Computed values

Calculations on the scandium zirconium nitride Sc4ZrN4 in I4/m, No. 87 with r2SCAN meta-GGA yield a product of λ and the phonons' mean square energy in r2SCAN, with any correction for spin-orbit coupling of 588 meV² and a logarithmic mean energy of the phonons that couple of 39.1 meV.
With r2SCAN meta-GGA, we obtain for intermetallic NaHg12 in Im-3, No. 204 a magnetic moment of 0.00 μB per atom.
Calculations on Ti5SiSb2 in I4/mcm, No. 140 with r2SCAN meta-GGA yield a density of 6.14 g/cm³, an energy above competing phases of -35 meV/atom, a cohesive energy of 4.85 eV/atom and a states at Fermi level of 0.79 per eV per atom.
Calculations on MgCN2 in R-3m, No. 166 with Boltzmann equation in r²SCAN yield a share of the lattice thermal conductivity that is tunnelling between modes at 300 K by the Boltzmann equation in r2SCAN of 1.05 %, a ratio of the best direction's lattice thermal conductivity to the worst's at 300 K by the Boltzmann equation in r2SCAN of 1.22, a lattice thermal conductivity in its worst direction at 300 K by the Boltzmann equation in r2SCAN of 23.76 W/(m K), a mean width of the phonons, as a share of their frequency, at 300 K by the Boltzmann equation in r2SCAN of 1.11 % and a mean lattice thermal conductivity at 300 K by the Boltzmann equation in r2SCAN of 25.48 W/(m K).